Simulation summary

When the (116) surface of ScInSn in I41/amd is calculated with r²SCAN (remark: on (116), with the saddle 0.47 eV below the gas), the ΔE‡_diss from CO2(g) (r²SCAN) is 0.00 eV.

We ran HSE06 on tetragonal Pb2InI5 in I4/mcm, No. 140 and found that its theoretical Eg (direct) is 2.45 eV.

When V_{O}⁰ in monoclinic Al2Si2O7 in C2/c, No. 15 is calculated with r²SCAN, the net magnetic moment of the vacancy supercell relative to the pristine supercell is 0.00 μB.

When rhombohedral CsSbTe2 in R-3m, No. 166 is calculated with r2SCAN+rVV10, the hydrogenic donor ionization energy ED is 2.8 meV, the donor Bohr radius is 72.6 angstrom and the effective static dielectric constant seen by a point charge is 38.0.